First-principles data

Crystal & System & Functional & Remark & Energy change on reactive adsorption of the gas-phase molecule (negative if exothermic) [eV] \\
\hline
AlEt3 adsorbed on β-Si3N4(0001) with 6.0 F and 6.0 NH per nm² & coverage 0.67 per nm², reacted: split into AlC4H10F (with F from the surface, on F) and C2H5 (on Si), 1 Al-C bond opened & HSE06-D3//r2SCAN+rVV10 & not checked against measurements; counts from the monomer, though the vapour can be largely dimers; other products may be lower & -1.37 \\